BiI3-type AmI3, at 300 K by r2SCAN+rVV10 => median mean free path of heat-carrying phonons 8.3 nm, median vg of heat-carrying phonons 0.87 km s⁻¹, median τ of heat-carrying phonons 7.6 ps
inverse spinel Ga2CoO4 in Imma, at 600 K by r2SCAN+U => median mean free path of heat-carrying phonons 70 nm, median vg of heat-carrying phonons 3.8 km s⁻¹, median τ of heat-carrying phonons 15 ps
half-Heusler NiScSb, at 600 K by r²SCAN => median mean free path of heat-carrying phonons 21 nm, median vg of heat-carrying phonons 2.9 km s⁻¹, median τ of heat-carrying phonons 7.7 ps
ZrVSi2O7 in C2, at 300 K by r2SCAN+U => median mean free path of heat-carrying phonons 53 nm, median vg of heat-carrying phonons 3.7 km s⁻¹, median τ of heat-carrying phonons 11 ps
FeGe in C2/m, at 300 K by r²SCAN => median mean free path of heat-carrying phonons 11 nm, median vg of heat-carrying phonons 2.4 km s⁻¹, median τ of heat-carrying phonons 4.6 ps
CuGdO3 in Pnma, at 300 K by r²SCAN => median mean free path of heat-carrying phonons 48 nm, median vg of heat-carrying phonons 2.7 km s⁻¹, median τ of heat-carrying phonons 17 ps
Pt2La2O7 in Fd-3m, at 600 K by r²SCAN => median mean free path of heat-carrying phonons 48 nm, median vg of heat-carrying phonons 2.7 km s⁻¹, median τ of heat-carrying phonons 20 ps
Al2SiS in I-42d, at 600 K by r²SCAN => median mean free path of heat-carrying phonons 46 nm, median vg of heat-carrying phonons 3.7 km s⁻¹, median τ of heat-carrying phonons 11 ps